Computed values

* cubic beryllium telluride [F4̄3m, no. 216], intrinsic-type stacking fault on the (111) plane, image separation of 46 Å: HSE06 on r²SCAN geometries (remark: a shift away from the gap comes only from the repetition) computed bandgap narrowing -0.014 eV, valence band maximum relative to that of the perfect crystal 0.021 eV, E_CBM − E_CBM(perfect crystal) 0.035 eV
* cubic cadmium selenide [F4̄3m, no. 216], (111) coherent twin boundary, twinned by rotation, not reflection, boundary recurring every 36 Å: r2SCAN (remark: not checked against measurements; a shift away from the gap comes only from the repetition) computed bandgap narrowing -0.005 eV, valence band maximum relative to that of the perfect crystal 0.001 eV, E_CBM − E_CBM(perfect crystal) 0.006 eV